HSE06-D3(BJ)//r2SCAN+rVV10 run on amorphous HfO2 with 6.7 OH per nm², reaction O-[C8H11O2Si]* + Hf(NMe2)4 → O-Hf(NMe2)3* + [C8H11O2Si]NMe2* (Hf(NMe2)4 = tetrakis(dimethylamido)hafnium) at a full inhibitor layer of trimethoxy(phenyl)silane (bound by SiPh(OMe)3 + H* → SiC8H11O2* + CH4O; 2.5 per nm²), 1.19 nm² cell (remark: not checked against measurements; from a constrained structure, not a true saddle; one patch of a glass that a learned potential made) finished: ΔETS (vs. separated reactants) = 3.73 eV, energy barrier with respect to the adsorbed state = 4.61 eV
rev-vdW-DF2 on r2SCAN+rVV10 geometries run on carbon-doped oxide (SiCOH) with one CH3 per Si (amorphous Si22C22O33H66 model), reaction Si-CH3 + H2 → Si-H + CH4 of one molecule with one Si-CH3 bond, mean over 3 typical bonds (remark: barely checked against measurements; the glass is a bond-switching model; probably about 0.2 eV too low, to judge by coupled cluster on molecules) finished: transition-state energy relative to the gas-phase molecule and pristine glass = 3.03 eV, ΔE‡ relative to the molecule's lowest minimum beside the bond = 3.06 eV
ωB97M-V//r2SCAN+rVV10 run on a-Si3N4 with 4.3 NH2/nm² and 4.3 NH/nm², reaction N-H* + HfI4 → N-HfI3* + HI at a full inhibitor layer of acetylacetone (enol) (bound by Hacac + NH2* → C5H7O2* + NH3; 3.4 per nm²), less one molecule per cell,, 1.16 nm² cell (remark: not checked against measurements; from a constrained structure, not a true saddle; its edge-sharing tetrahedra may be unusually reactive; one patch of a glass that a learned potential made; the slab has a lower form) finished: ΔETS (vs. separated reactants) = 1.01 eV, energy barrier with respect to the adsorbed state = 2.75 eV, shift of the transition-state energy by the inhibitor, inhibited less uninhibited surface, each at its best site = 2.54 eV
rev-vdW-DF2 on r2SCAN+rVV10 geometries run on non-crystalline HfSiO4, reaction Hf-O + H2O → Hf-OH + H-O of one molecule with one Hf-O bond, at one 2.07 Å bond picked as typical, with the attacked Hf bonded to 6 O, and the leaving O to 3 Hf at angles of 98° and 138° to the bond (remark: barely checked against measurements; a learned potential made the glass; other bonds change too; probably about 0.2 eV too low, to judge by coupled cluster on molecules; the search is unsure in glasses with a metal; the attacked bond doesn't fully break) finished: transition-state energy relative to the gas-phase molecule and pristine glass = 0.36 eV
rev-vdW-DF2//r2SCAN+rVV10 run on clean Co(0001), reaction Ru(EtCp)2 → Ru(EtCp)* + EtCp* (Ru(EtCp)2 = bis(ethylcyclopentadienyl)ruthenium) at a full inhibitor layer of (dimethylamino)trimethylsilane (bound by SiMe3(NMe2) → SiC5H14N* + ½ H2; 2.0 per nm²), less one molecule per cell,, 1.47 nm² cell (remark: not checked against measurements; from a constrained structure, not a true saddle) finished: ΔETS (vs. separated reactants) = -0.04 eV, energy barrier with respect to the adsorbed state = 1.09 eV, shift of the transition-state energy by the inhibitor, inhibited less uninhibited surface, each at its best site = 0.34 eV
rev-vdW-DF2//r2SCAN+rVV10 run on bare Ru(0001), reaction [C6H15O3Si]* + HfCp(NMe2)3 → NMe2* + [C6H15O3Si]Hf(C5H5)(NMe2)2* (HfCp(NMe2)3 = (cyclopentadienyl)tris(dimethylamido)hafnium) at a full inhibitor layer of trimethoxy(propyl)silane (bound by Si(nPr)(OMe)3 → SiC6H15O3* + ½ H2; 1.9 per nm²), 1.57 nm² cell (remark: not checked against measurements; an unconfirmed saddle) finished: ΔETS (vs. separated reactants) = 1.99 eV, energy barrier with respect to the adsorbed state = 2.65 eV
r2SCAN+rVV10 run on clean Cu(111), reaction Hf(NMe2)4 → Hf(NMe2)3* + NMe2* (Hf(NMe2)4 = tetrakis(dimethylamido)hafnium) at a full inhibitor layer of 3-hexyne (bound by hexyne → C6H9* + ½ H2; 2.7 per nm²), less one molecule per cell,, 1.48 nm² cell (remark: not checked against measurements; an unconfirmed saddle; the inhibitors move aside, over an unknown barrier) finished: ΔETS (vs. separated reactants) = 0.55 eV, energy barrier with respect to the adsorbed state = 1.48 eV
rev-vdW-DF2//r2SCAN+rVV10 run on clean W(110), reaction HfCl4 → HfCl3* + Cl* at a full inhibitor layer of diethyl sulfide (bound by Et2S → C2H5S* + C2H5*; 2.7 per nm²), 1.48 nm² cell (remark: not checked against measurements; the top may be a constrained point on the way into the layer) finished: ΔETS (vs. separated reactants) = 0.28 eV, shift of the transition-state energy by the inhibitor, inhibited less uninhibited surface, each at its best site = 2.90 eV